SevenNet-l3i5 (machine-learned potential) gives Mg₂Cu₂S₃Se (space group P3m1, trigonal) an atomic volume of 21.1 A^3/atom.
DFT (LDA) predicts that Mo2VReS8 (space group P-6m2) has a magnetization M of 0.00 μB per atom.
r²SCAN+SOC gives a two-dimensional (2D) nanosheet of CuC₂N₂Te₂ (remark: doubtful) a work function φ of 4.05 eV.
DFT-PBEsol gives Cd₅S₂SeTe₂ (space group R3m, rhombohedral) (-2.25% [0001] uniaxial strain) a lowest Γ-point phonon frequency excluding acoustic modes (imaginary reported as negative) of 19.81 cm-1.